At the r2SCAN meta-GGA level, Ag₂PbS₃ (Cmc2₁, #36) shows a formation energy of -0.2 eV/atom.